First-principles data

O6 Pb2 Sc1 V1 (Amm2) by LDA+U → conduction-band effective mass 1.64 m0
Al2TaNbO8 (Pnc2) by GGA-PBEsol (remark: doubtful) → conduction-band effective mass 0.98 m0
Ba1 F6 Ga1 Li1 (P$\bar{3}$1c) by GGA-PBE → conduction-band effective mass 0.60 m0
Al1 B4 N5 (R3m) by GGA-PBE → conduction-band effective mass 0.51 m0
KLaHfTiO6 (F-43m), at 3 GPa by r²SCAN (remark: doubtful) → conduction-band effective mass 0.65 m0
Al2 O6 Sn1 Sr1 (R32) by GGA-PBE → conduction-band effective mass 0.25 m0
Mg1 O2 Sn1, two-dimensional crystal, -2% in-plane biaxial strain by GGA-PBE → conduction-band effective mass 0.77 m0
C2 Lu2 O7 (C2/m) by optB88-vdW → conduction-band effective mass 0.97 m0
ordered Mg$_{0.5}$Zn$_{0.5}$O (R3m), (0001) plane strained biaxially by +2.4% by GGA-PBEsol → conduction-band effective mass 0.23 m0
Al1 O3 Sc1 (I4/mcm), fixed YAlO$_{3}$ cell by GGA-PBE → conduction-band effective mass 1.29 m0
La4 O9 Y2 (C2/m), (100) plane strained biaxially by -0.75% by RPBE → conduction-band effective mass 1.45 m0
zabuyelite (Li2CO3) (C2/c), -1.5% biaxial strain in the (100) plane by GLLB-SC → conduction-band effective mass 2.71 m0
rhombohedral BiAlO3 (R3c) by r²SCAN → conduction-band effective mass 0.41 m0
MnZrO3 (R-3), on the lattice of MnTiO3 by GGA-PBE (remark: doubtful) → conduction-band effective mass 1.66 m0
Cd6 S5 Se1 (P$\bar{4}$m2) by PBE+D3(BJ) → conduction-band effective mass 0.11 m0
Al3Se2S, sheet by GGA-PBEsol (remark: doubtful) → conduction-band effective mass 0.52 m0
Ga2 In1 P3 (I$\bar{4}$m2) by PBE+SOC → conduction-band effective mass 0.12 m0
ordered ZnS$_{0.5}$Se$_{0.5}$ (R3m), at 2 gigapascals by PBE+D3 → conduction-band effective mass 0.15 m0
fluorite CdF$_{2}$ (Fm$\bar{3}$m) by rev-vdW-DF2 → conduction-band effective mass 0.37 m0; vs experimental value: electron mass = 0.4 m_e
O5 Ta2 (Pmm2) by optB88-vdW → conduction-band effective mass 0.57 m0
Ba2ZrTiO6 (Fm-3m), +3% uniaxial strain along [001] by LDA → conduction-band effective mass 0.59 m0
Cd1 Pb1 Te2 (P3m1) by r2SCAN+D3(BJ) → conduction-band effective mass 0.32 m0
Al1 Hf2 O8 Ta1 (I$\bar{4}$) by GGA-PBEsol → conduction-band effective mass 1.27 m0
Pb2ZrSnO6 (P4mm) by GLLB-SC → conduction-band effective mass 0.40 m0
Al1 B5 N3 P3 (Cm), (001) plane strained biaxially by -1.6% by GFN1-xTB (tight binding) (remark: doubtful) → conduction-band effective mass 1.62 m0
Ga1 In2 Lu1 O6 (R3) by LDA → conduction-band effective mass 0.26 m0
cubic antiperovskite Ca$_{3}$NP by GGA-PBEsol → conduction-band effective mass 0.27 m0
Ag1 Cu1 Ga2 Se4 (I$\bar{4}$), uniaxial ε_[110] = -2.25%, ε$_{⊥}$ = 0 by GGA-PBEsol (remark: doubtful: the gap is so narrow that the bands may be inverted) → conduction-band effective mass 0.04 m0
ordered Hf$_{0.25}$Ti$_{0.75}$O$_{2}$ (P$\bar{4}$2m) by r²SCAN → conduction-band effective mass 2.23 m0
Hf1 O5 W1 (Cm), (100) plane strained biaxially by +1% by GGA-PBEsol (remark: doubtful) → conduction-band effective mass 0.75 m0
W2Mo2S7Se (P3m1) by r²SCAN → conduction-band effective mass 0.69 m0
ordered In$_{0.25}$Ga$_{0.5}$Al$_{0.25}$S (P3m1) by r²SCAN → conduction-band effective mass 0.69 m0